Computed values

At the BEEF-vdW level, Rb2NaKH4 in Cmmm shows a ΔH$_f$ of -0.17 eV atom⁻¹. According to PET-OMAD-S (machine-learned potential), Al5N3PAs in Imm2 has a volume of 14.1 Å³ per atom. At the GGA-PBEsol level, NiCoAl in Cmcm shows a ΔH$_f$ of -0.37 eV atom⁻¹. At the GGA-PBEsol level, MnCo$_2$ in Fd-3m shows a volume of 11.6 Å³ per atom. According to r2SCAN meta-GGA, Ca$_2$BiBr in R-3m (remark: without LO-TO splitting) has a highest Γ-point phonon frequency of 200 cm-1. At the GGA-PBEsol level, B2PN in P-4m2 (remark: without LO-TO splitting) shows a highest Γ-point phonon frequency of 910 cm-1. According to MS-B86bl, AgSc$_2$In in Pmmm has a ΔH$_f$ of -0.46 eV atom⁻¹. According to r2SCAN meta-GGA, TiPtS$_2$Se$_2$ in C2/m (remark: doubtful: it includes the strain energy of another functional's geometry) has a ΔH$_f$ of -0.84 eV atom⁻¹. According to GGA-PBEsol, Ba$_2$Ni$_2$SnSbGe$_4$ in Amm2 has a lowest zone-center optical phonon frequency (negative if imaginary) of 66.51 cm-1. At the DD-r²SCANH level, Sc$_2$CS in I-42d shows a calculated energy band gap of 1.96 eV. At the PET-OMAD-S (machine-learned potential) level, BaCaAgAu$_2$ in I-4m2 (remark: without LO-TO splitting) shows a highest Γ-point phonon frequency of 189 cm-1. At the vdW-DF-C09 level, SrPb$_2$Bi in P4/mmm (-0.8% biaxial strain parallel to (110)) (remark: doubtful: the differences between the cells may be largely numerical noise or rounding; without LO-TO splitting) shows a highest Γ-point phonon frequency of 135 cm-1.